First-principles data

PET-OMat-S+D3(BJ) (machine-learned potential) run on Sn3Ga3CaSr2H3 (R3, no. 146), fixed Sr2CaGa3Ge3H3 cell (remark: without LO-TO splitting) finished: ω_max(Γ) = 1303 cm⁻¹
PBE+D3(BJ) run on As4S3Te3 (P2/m, no. 10) (remark: without LO-TO splitting) finished: ω_max(Γ) = 280 cm⁻¹